PET-OMat-S (machine-learned potential) gives trigonal InGeP in No. 156 (+1.5% biaxial strain in the (0001) plane) an energy relative to the unstrained cell of 4.425 meV/atom and a mean in-plane stress, positive in tension of 1.792 GPa.